ScInGa2O6 (space group Cm) / DFT (PBE) / CBM effective mass: 0.30 m_e
trigonal Ge2 Sb1 Sc1 Se5 (space group P3m1, #156), ultrathin sheet, layer number N = 1 / rSCAN / CBM effective mass: 0.30 m_e
monoclinic Al3 Ga3 P1 Sb5 (space group Cm, #8) / DFT (PBEsol) / CBM effective mass: 0.20 m_e
Ca2HfZrS6 (space group Pmc21) / DFT (PBEsol) / CBM effective mass: 0.48 m_e
trigonal Cd1 Mn1 Te2 (space group P3m1, #156) / PBE+U (remark: not the ground state) / CBM effective mass: 0.09 m_e
Bi2 Pb1 Te4, ultrathin sheet / r2SCAN meta-GGA / CBM effective mass: 0.11 m_e
monoclinic La1 Nb2 O14 Y5 (space group C2/m, #12) / DFT (PBEsol) (remark: doubtful) / CBM effective mass: 1.88 m_e
orthorhombic ordered NaBiSe1.5S0.5 (space group Imm2, #44) / DFT-LDA (remark: doubtful: the k-points may have missed a band edge, or a crossing of bands) / CBM effective mass: 0.10 m_e
tetragonal Al2 In1 Li1 P4 Sr1 (space group P-42m, #111) / DFT (PBE) / CBM effective mass: 0.13 m_e
monoclinic ordered SnSe0.375S0.625 (space group Cm, #8) / DFT-LDA / CBM effective mass: 0.21 m_e
trigonal ordered Al0.5Ga0.5I3O9 (space group P3, #143) / DFT (PBEsol) / CBM effective mass: 0.68 m_e
Si2Se3S (space group Cm) / PBE+D3(BJ) / CBM effective mass: 0.65 m_e